Relaxed structures from a DFT study of O on P's site in Ga3AlP4 (P-43m)

They can include metastable forms and reference structures, such as a clean host or a free molecule. Learned potentials proposed many of the starting structures, and made any amorphous part.

A periodic cell (Al6Ga18OP23, net moment 1 μB), relaxed in HSE06 with forces of up to 0.23 eV/Å left:
48
Lattice="-5.4595 -5.4595 5.4595 -5.4595 5.4595 5.4595 -5.4595 0 -10.9189" pbc="T T T"
P -6.721 -1.282 -9.554
Ga -8.163 -0.033 -8.168
P -6.761 1.353 -6.872
Al -5.485 -0.067 -5.457
Ga -8.15 2.73 -5.468
Ga -8.368 -2.826 -5.386
Al -10.75 -5.191 -5.292
O -9.869 -3.822 -4.41
P -6.888 -1.456 -4.09
P -4.094 1.299 -4.09
P -9.546 1.354 -4.087
Ga -10.844 -2.823 -2.915
Ga -13.625 -0.018 -2.702
Ga -8.174 -0.018 -2.723
Ga -2.699 -0.025 -2.707
Ga -10.921 2.736 -2.694
Ga -5.426 2.693 -2.72
P -9.545 -1.454 -1.439
P -4.087 -1.379 -1.357
P -6.798 1.336 -1.351
P -15.002 -1.278 -1.261
P -12.318 1.354 -1.301
P -9.53 4.063 -1.328
Ga -8.193 -2.781 -0.008
Al -10.904 -0.063 -0.028
Al -5.435 -0.005 0.03
Ga -8.152 2.705 0.025
P -6.831 -1.385 1.35
P -12.237 -1.408 1.374
P -9.54 1.32 1.352
P -4.073 1.372 1.414
P -6.784 4.09 1.384
Ga -5.474 -2.743 2.727
Ga -13.635 -0.045 2.723
Ga -8.176 -0.018 2.739
Ga -10.914 2.686 2.734
Ga -5.427 2.771 2.796
P -6.789 -4.117 4.126
P -9.544 -1.378 4.108
P -4.117 -1.382 4.106
P -12.269 1.324 4.104
P -6.816 1.377 4.104
Ga -8.18 -2.747 5.454
Al -10.882 0.004 5.478
Al -5.461 0.008 5.461
Ga -8.133 2.774 5.481
P -6.815 -1.376 6.811
P -9.507 1.378 6.847

A periodic cell (Al6Ga18OP23, charge -1), relaxed in HSE06 with forces of up to 0.11 eV/Å left:
48
Lattice="-5.4595 -5.4595 5.4595 -5.4595 5.4595 5.4595 -5.4595 0 -10.9189" pbc="T T T"
Al -5.577 0.159 -10.679
Ga -8.246 -0.135 -8.048
P -6.884 1.328 -6.782
P -9.497 -1.582 -6.601
Al -5.389 -0.014 -5.539
Al -10.898 -0.072 -5.427
Ga -8.206 2.753 -5.445
Ga -8.02 -3.12 -5.095
P -6.711 -1.377 -4.132
P -9.541 1.344 -4.095
O -10.404 -4.215 -4.022
Ga -11.043 -2.92 -2.859
Ga -8.137 -0.054 -2.789
Ga -13.663 0.01 -2.662
Ga -2.722 -0.002 -2.734
Ga -10.863 2.766 -2.721
P -9.438 4.28 -1.585
P -9.517 -1.526 -1.528
P -12.19 1.341 -1.376
P -6.811 1.349 -1.389
P -4.053 -1.362 -1.332
P -15.079 -1.244 -1.214
Al -10.825 -0.109 -0.122
Ga -8.193 2.815 -0.123
Ga -8.135 -2.764 -0.045
Al -5.452 0.011 0.028
P -9.53 -4.1 1.335
P -12.233 -1.353 1.306
P -9.519 1.364 1.268
P -6.799 -1.392 1.372
P -1.419 -1.411 1.418
P -6.82 4.089 1.357
P -4.104 1.339 1.465
Ga -13.565 0.433 2.256
Ga -10.917 -2.73 2.694
Ga -8.171 0.012 2.693
Ga -10.84 2.738 2.729
Ga -5.447 -2.743 2.809
Ga -5.46 2.782 2.809
P -12.226 1.36 4.047
P -6.863 -4.102 4.121
P -9.557 -1.364 4.078
P -6.802 1.329 4.122
Al -10.921 -0.007 5.447
Ga -8.233 -2.744 5.479
Ga -8.188 2.683 5.493
P -6.883 -1.37 6.846
P -9.58 1.342 6.857

A periodic cell (Al6Ga18OP23, net moment 1 μB), relaxed in HSE06 with forces of up to 0.15 eV/Å left:
48
Lattice="-5.4595 -5.4595 5.4595 -5.4595 5.4595 5.4595 -5.4595 0 -10.9189" pbc="T T T"
P -6.74 -1.271 -9.56
Ga -8.175 -0.041 -8.134
P -9.568 -1.434 -6.752
P -6.836 1.362 -6.793
Ga -8.211 2.728 -5.468
Ga -8.276 -2.919 -5.386
Al -5.499 -0.03 -5.445
Al -10.643 -5.305 -5.303
O -9.264 -4.439 -4.432
P -6.901 -1.438 -4.094
P -4.104 1.341 -4.072
P -9.58 1.369 -4.079
Ga -10.943 -2.734 -2.737
Ga -5.459 -2.709 -2.721
Ga -8.211 -0.008 -2.727
Ga -2.686 0.018 -2.675
Ga -10.947 2.75 -2.721
P -6.895 -4.088 -1.443
P -9.571 -1.369 -1.36
P -12.303 1.352 -1.372
P -6.832 1.369 -1.369
P -9.567 4.17 -1.431
P -15.027 -1.335 -1.344
P -4.093 -1.341 -1.347
Ga -8.219 -2.742 -0.004
Al -10.918 0.006 -0.016
Al -5.467 0.016 0.021
Ga -8.187 2.787 -0.038
P -12.287 -1.365 1.333
P -9.563 1.406 1.339
P -6.843 -1.368 1.361
P -4.089 1.35 1.408
P -6.815 4.128 1.362
Ga -13.723 0.067 2.535
Ga -10.926 -2.72 2.733
Ga -5.484 -2.724 2.742
Ga -8.204 0.022 2.716
Ga -5.464 2.75 2.74
P -9.556 -1.359 4.098
P -6.824 1.373 4.098
P -6.734 -4.105 4.189
Al -10.943 0.032 5.418
Ga -8.184 -2.741 5.474
Al -5.474 -0.004 5.475
Ga -8.143 2.786 5.47
P -6.851 -1.351 6.832
P -9.566 1.411 6.802
Ga -8.223 0.005 8.172

A periodic cell (Al6Ga18OP23, charge +1), relaxed in DD-RSH-CAM with forces of up to 0.14 eV/Å left:
48
Lattice="-5.4595 -5.4595 5.4595 -5.4595 5.4595 5.4595 -5.4595 0 -10.9189" pbc="T T T"
P -6.71 -1.277 -9.58
Ga -8.186 -0.079 -8.181
P -9.548 -1.463 -6.765
P -6.834 1.294 -6.793
Al -10.89 -0.005 -5.482
Ga -8.21 2.727 -5.464
Ga -8.288 -2.953 -5.384
Al -5.456 -0.064 -5.431
Al -10.621 -5.294 -5.298
O -9.365 -4.349 -4.357
P -6.891 -1.466 -4.118
P -4.095 1.321 -4.062
P -9.571 1.357 -4.09
Ga -8.168 -0.001 -2.767
Ga -2.661 -0.007 -2.678
Ga -10.945 2.74 -2.723
Ga -11.146 -2.534 -2.515
P -9.556 4.166 -1.454
P -9.506 -1.374 -1.362
P -4.078 -1.36 -1.359
P -12.304 1.321 -1.375
P -6.815 1.352 -1.373
P -15.012 -1.333 -1.343
Ga -8.173 2.779 -0.059
Ga -8.186 -2.798 0.006
Al -10.9 0.009 -0.013
Al -5.454 -0.011 0.004
P -12.286 -1.351 1.32
P -6.829 -1.389 1.343
P -9.539 1.395 1.324
P -6.801 4.117 1.338
P -4.097 1.336 1.402
Ga -13.744 0.083 2.513
Ga -10.926 -2.724 2.724
Ga -5.468 -2.747 2.72
Ga -8.185 0.001 2.699
Ga -10.902 2.733 2.728
Ga -5.462 2.751 2.735
P -12.343 1.343 3.993
P -9.541 -1.375 4.08
P -6.808 1.351 4.084
P -6.707 -4.126 4.182
Ga -8.199 -2.794 5.44
Al -10.926 0.009 5.396
Ga -8.117 2.777 5.449
P -6.833 -1.374 6.767
P -9.546 1.393 6.767
Ga -8.223 -0.005 8.15

A periodic cell (Al6Ga18OP23, net moment 1 μB), relaxed in DD-RSH-CAM with forces of up to 0.13 eV/Å left:
48
Lattice="-5.4595 -5.4595 5.4595 -5.4595 5.4595 5.4595 -5.4595 0 -10.9189" pbc="T T T"
P -6.711 -1.273 -9.556
Ga -8.162 -0.035 -8.164
P -6.748 1.347 -6.87
P -9.571 -1.387 -6.803
Al -10.911 0.007 -5.452
Ga -8.147 2.73 -5.476
Ga -8.386 -2.851 -5.369
Al -5.483 -0.068 -5.45
Al -10.745 -5.177 -5.283
O -9.885 -3.824 -4.42
P -6.895 -1.462 -4.103
P -12.264 -1.38 -4.107
P -4.092 1.299 -4.087
P -9.539 1.358 -4.086
Ga -10.833 -2.846 -2.929
Ga -13.623 -0.026 -2.703
Ga -8.174 -0.025 -2.723
Ga -2.696 -0.028 -2.702
Ga -10.926 2.731 -2.695
Ga -5.429 2.698 -2.72
P -9.555 -1.462 -1.445
P -4.093 -1.377 -1.352
P -6.805 1.339 -1.352
P -12.327 1.357 -1.296
P -9.534 4.074 -1.339
P -15.008 -1.266 -1.247
Ga -8.195 -2.78 -0.011
Al -10.908 -0.064 -0.04
Al -5.445 -0.005 0.028
Ga -8.158 2.712 0.022
P -9.55 1.316 1.343
P -12.243 -1.395 1.372
P -6.83 -1.388 1.352
P -4.086 1.364 1.417
P -6.781 4.095 1.379
Ga -5.469 -2.747 2.729
Ga -13.635 -0.031 2.723
Ga -8.173 -0.01 2.737
Ga -10.915 2.69 2.728
Ga -5.424 2.78 2.801
P -6.788 -4.117 4.133
P -9.54 -1.375 4.106
P -12.263 1.323 4.105
P -6.805 1.372 4.108
Ga -8.185 -2.75 5.462
Al -10.874 0.005 5.478
Ga -8.123 2.781 5.479
P -9.498 1.378 6.841

A periodic cell (Al6Ga18OP23, charge -1), relaxed in DD-RSH-CAM with forces of up to 0.16 eV/Å left:
48
Lattice="-5.4595 -5.4595 5.4595 -5.4595 5.4595 5.4595 -5.4595 0 -10.9189" pbc="T T T"
Ga -8.246 -0.138 -8.043
P -6.875 1.327 -6.783
P -9.501 -1.582 -6.59
Al -5.389 -0.012 -5.537
Al -10.899 -0.071 -5.425
Ga -8.203 2.756 -5.447
Al -11.024 -5.291 -5.206
Ga -8.047 -3.116 -5.094
P -6.712 -1.375 -4.143
P -9.543 1.342 -4.1
O -10.37 -4.219 -4.027
Ga -11.026 -2.937 -2.875
Ga -8.135 -0.054 -2.79
Ga -13.658 0.007 -2.659
Ga -2.723 -0.002 -2.731
Ga -10.864 2.767 -2.722
P -9.439 4.29 -1.586
P -9.523 -1.529 -1.532
P -12.191 1.345 -1.372
P -6.807 1.345 -1.385
P -4.061 -1.362 -1.331
P -15.085 -1.234 -1.204
Al -10.831 -0.111 -0.127
Ga -8.19 2.818 -0.125
Ga -8.132 -2.765 -0.047
Al -5.45 0.011 0.03
P -9.532 -4.101 1.332
P -12.236 -1.344 1.309
P -9.523 1.36 1.257
P -6.793 -1.389 1.369
P -1.416 -1.403 1.414
P -6.816 4.094 1.355
P -4.106 1.336 1.466
Ga -13.601 0.43 2.263
Ga -10.919 -2.729 2.694
Ga -8.171 0.015 2.69
Ga -10.847 2.733 2.724
Ga -5.447 -2.745 2.81
Ga -5.458 2.786 2.813
P -12.23 1.348 4.045
P -6.855 -4.108 4.131
P -9.56 -1.358 4.08
P -6.799 1.326 4.126
Al -10.921 -0.005 5.446
Ga -8.234 -2.744 5.48
Ga -8.189 2.685 5.492
P -6.874 -1.373 6.845
P -9.58 1.337 6.855

A periodic cell (Al6Ga18OP23, net moment 1 μB), relaxed in DD-RSH-CAM:
48
Lattice="-5.4595 -5.4595 5.4595 -5.4595 5.4595 5.4595 -5.4595 0 -10.9189" pbc="T T T"
P -6.728 -1.264 -9.564
Ga -8.176 -0.048 -8.135
P -6.823 1.356 -6.799
P -9.565 -1.438 -6.745
Ga -8.203 2.729 -5.468
Ga -8.304 -2.938 -5.365
Al -10.929 -0.005 -5.447
Al -5.498 -0.032 -5.437
Al -10.631 -5.294 -5.292
O -9.272 -4.444 -4.436
P -6.908 -1.442 -4.103
P -4.103 1.338 -4.067
P -9.579 1.363 -4.083
Ga -10.934 -2.732 -2.734
Ga -5.462 -2.709 -2.721
Ga -8.203 -0.005 -2.727
Ga -2.678 0.017 -2.669
Ga -10.947 2.747 -2.718
P -6.9 -4.099 -1.451
P -9.571 -1.366 -1.361
P -12.311 1.354 -1.365
P -6.827 1.367 -1.359
P -9.572 4.183 -1.434
P -15.025 -1.329 -1.335
P -4.096 -1.341 -1.346
Ga -8.217 -2.749 -0.007
Al -10.921 0.01 -0.018
Al -5.468 0.009 0.023
Ga -8.191 2.794 -0.045
P -12.289 -1.35 1.335
P -9.564 1.405 1.334
P -6.846 -1.369 1.361
P -4.097 1.345 1.41
P -6.813 4.13 1.354
Ga -13.75 0.086 2.517
Ga -10.933 -2.717 2.731
Ga -5.481 -2.725 2.74
Ga -8.206 0.023 2.717
Ga -5.463 2.757 2.744
P -9.558 -1.362 4.099
P -6.819 1.369 4.098
P -6.725 -4.107 4.199
Al -10.944 0.032 5.411
Ga -8.185 -2.745 5.478
Ga -8.134 2.792 5.468
P -6.838 -1.356 6.831
P -9.565 1.409 6.789
Ga -8.222 0.004 8.169

A periodic cell (Al6Ga18OP23, charge +1), relaxed in HSE06 with forces of up to 0.16 eV/Å left:
48
Lattice="-5.4595 -5.4595 5.4595 -5.4595 5.4595 5.4595 -5.4595 0 -10.9189" pbc="T T T"
P -6.743 -1.254 -9.572
P -6.784 1.358 -6.882
Ga -8.208 2.732 -5.509
Ga -8.402 -2.812 -5.408
Al -5.518 -0.024 -5.445
Al -10.78 -5.163 -5.318
O -9.82 -3.895 -4.358
P -6.925 -1.439 -4.109
P -4.109 1.33 -4.089
P -9.571 1.37 -4.1
Ga -10.881 -2.811 -2.93
Ga -13.641 -0.017 -2.725
Ga -8.203 -0.003 -2.736
Ga -2.71 -0.005 -2.706
Ga -10.972 2.735 -2.744
Ga -5.443 2.715 -2.721
P -9.571 -1.448 -1.459
P -6.81 -4.064 -1.357
P -4.108 -1.351 -1.367
P -6.834 1.365 -1.376
P -9.6 4.075 -1.352
P -15.032 -1.251 -1.28
P -12.347 1.369 -1.322
Al -10.91 -0.023 -0.075
Ga -8.232 -2.736 0.001
Al -5.472 0.018 0.014
Ga -8.169 2.721 0.017
P -12.262 -1.389 1.308
P -6.852 -1.368 1.343
P -9.562 1.341 1.33
P -4.115 1.39 1.403
P -6.811 4.114 1.366
Ga -5.487 -2.727 2.704
Ga -8.188 0.006 2.725
Ga -2.735 -0.014 2.732
Ga -10.909 2.736 2.691
Ga -5.454 2.793 2.777
Ga -13.42 -0.237 2.946
P -6.814 -4.072 4.11
P -9.563 -1.353 4.088
P -4.148 -1.363 4.093
P -6.837 1.401 4.083
Ga -8.219 -2.733 5.446
Al -5.488 0.03 5.438
Al -10.881 0.02 5.477
Ga -8.147 2.797 5.455
P -6.833 -1.365 6.78
P -9.51 1.4 6.825

A periodic cell (Al6Ga18OP23, charge +1), relaxed in DD-RSH-CAM with forces of up to 0.12 eV/Å left:
48
Lattice="-5.4595 -5.4595 5.4595 -5.4595 5.4595 5.4595 -5.4595 0 -10.9189" pbc="T T T"
P -6.735 -1.24 -9.578
Ga -8.191 -0.026 -8.173
P -6.769 1.36 -6.889
Ga -8.201 2.729 -5.517
Ga -8.411 -2.824 -5.402
Al -5.527 -0.027 -5.445
Al -10.77 -5.148 -5.309
O -9.829 -3.889 -4.373
P -6.92 -1.444 -4.115
P -4.115 1.32 -4.092
P -9.566 1.367 -4.113
Ga -10.857 -2.831 -2.965
Ga -13.643 -0.007 -2.731
Ga -8.197 -0.002 -2.741
Ga -2.708 -0.006 -2.703
Ga -10.972 2.735 -2.747
Ga -5.445 2.712 -2.728
P -9.58 -1.443 -1.473
P -4.109 -1.354 -1.368
P -6.829 1.362 -1.373
P -6.808 -4.062 -1.349
P -15.026 -1.238 -1.269
P -12.346 1.365 -1.315
P -9.607 4.085 -1.349
Al -10.91 -0.021 -0.075
Ga -8.245 -2.733 -0.003
Al -5.466 0.017 0.011
Ga -8.163 2.728 0.018
P -12.261 -1.387 1.301
P -6.853 -1.361 1.334
P -9.563 1.339 1.327
P -4.11 1.379 1.406
P -6.797 4.127 1.364
Ga -5.49 -2.725 2.697
Ga -8.191 0.006 2.727
Ga -10.91 2.734 2.692
Ga -5.447 2.798 2.783
Ga -13.415 -0.239 2.95
P -6.805 -4.076 4.113
P -9.567 -1.357 4.092
P -4.158 -1.366 4.102
P -6.833 1.399 4.084
Ga -8.213 -2.735 5.449
Al -5.491 0.032 5.44
Al -10.876 0.025 5.473
Ga -8.141 2.803 5.455
P -6.825 -1.362 6.781
P -9.512 1.406 6.81
